DFT results

When the reaction HBr(g) → Br(surface) + 1/2 H2(g) on Br adsorbed on clean Cu(111), coverage 13.7 nm⁻² (0.66 nm² surface cell) is calculated with RPBE//r²SCAN+rVV10 (remark: r2SCAN+rVV10 missed its lab check; a rebuilt layer, which a real surface needn't reach), the mean reaction energy (from zero up to this coverage) is -0.33 eV.